Calculated properties

formula & theory & remark & minimum Li–Mo distance for defect charge +1 [Å] & Bader charge of the Li atom in charge state +1 [e] & total magnetic moment (spin only) in charge state 0 [μB] & minimum Li–Mo distance for defect charge 0 [Å] & Bader charge of the Li atom in charge state 0 [e] & minimum Li–Mo distance for defect charge -1 [Å] \\
\hline
lithium interstitial embedded in the layer of an unsupported 2H-MoTe$_{2}$ monolayer & HSE06 hybrid DFT & the same atoms are lower as another defect; such sites, shapes and spins missed their lab check & 2.40 & 0.79 & 3 & 2.40 & 0.80 & 2.38 \\